DFT results

CoTiGe (P31m), neutral interstitial B, 27 atoms/cell by PBE => density of states N(E) averaged over approximately EF ± 0.4 eV 0.803 states/eV per atom, spin polarization ratio near the Fermi energy 2.66 %, total magnetic moment per cell 4.21 μ_B, maximum local spin moment 0.546 μ_B
CdRb2Cl4 (I4/mmm), (100) facet, film 13.0 angstroms in thickness by PBE+D3(BJ) => E_vac − E_VBM 6.20 eV
Ge3Si5 (P3m1), neutral Si monovacancy (site 4 of 5), 32 atoms/cell by PBE => mean radial shift ⟨Δr⟩ of the defect's first neighbours (negative if inward) 0.405 Å, maximum displacement of a host atom from its unrelaxed position 0.704 Å
Zn2SO (P3m1) by r²SCAN => theoretical VBM–CBM gap 0.32 eV; vs experiment: ZnO0.5S0.5 (alloy): band gap = 2.6 eV (films by pulsed laser deposition and ALD)
Se (P3121), Bi at a substitutional site, -2.25% biaxial strain in the (0001) plane, 1/27 doping by PBEsol => substitution energy -0.01 eV
Hg2Pt3PdTe6 (P-3m1) by PET-OMat-S (machine-learned potential) => K0 52 GPa
SnPb2Se2Te (C2/m), Ga incorporated on the Sn sublattice, 1 of 5 replaced by r²SCAN => unit-cell parameter a 7.677 Å, lattice parameter b 13.14 Å, cell parameter along the c axis 4.532 Å, mean distance between the dopant and its 6 nearest neighbours 3.084 Å, per-atom volume change ΔV/V0 0.742 %
HfS2, ultrathin sheet by revPBE => E_vac − E_VBM 6.28 eV